Calculated properties

Within LAK on r2SCAN geometries, a Ga atom (bonded to 5 O; 3.68 Å from the defect) at an O vacancy holding one H (charge -1; as H on metal; the missing O was bonded to 1 In and 2 Ga; nearest metals Ga at 1.7 Å, In at 1.9 Å, Ga at 2.1 Å, Ga at 3.1 Å and Ga at 3.6 Å) in amorphous ternary oxide containing indium and gallium in a mole ratio of 1 to 5 (remark: such values missed their lab check; a learned potential made the glass; metals trap two of the electrons, and in HSE06 such forms are almost never as stable as charge +1) is found to have a quadrupole coupling C_Q of ⁷¹Ga of -12.4 MHz.